Calculated properties

Al segregated at the Σ5 (210)[001] symmetric tilt grain boundary in fcc Cu (1 solute atom per 0.86 nm²) was studied in DFT (r2SCAN) (remark: not checked against measurements), where its free-surface segregation energy from a substitutional site in bulk Cu (negative if bound) (solute at its most stable site on either fracture surface) equals -0.10 eV.